{"formula": "Sc₄AlInN₆", "sg": "Cmmm, #65", "case": "(010) surface plane, 6.7 Å film", "xc": "PET-MAD-S 1.6+D3(BJ) (machine-learned potential)", "surface energy γ [J/m2]": 1.49}
{"formula": "Al2O3", "sg": "R-3", "case": "(11-20) surface, 7.2 Å film", "xc": "PBE", "remark": "doubtful: it includes the strain energy of another functional's geometry", "surface energy γ [J/m2]": 1.72, "measured": "Al2O3 (phase not stated): mean surface energy = 0.905 J/m² (face)"}